Simulation summary

## removal of one chlorine atom from an isolated MoCl4(OH) molecule to leave MoCl3(OH)
r2SCAN-D4//ωB97X-D3(BJ) results
remark: not checked against measurements
energy required to break the bond at T = 0 K: 2.49 eV

## gas-phase dissociation GeMe2Cl → GeMeCl + CH3
B2GP-PLYP-D3(BJ)//ωB97X-D3(BJ) results
remark: not checked against measurements
energy required to break the bond at T = 0 K: 1.70 eV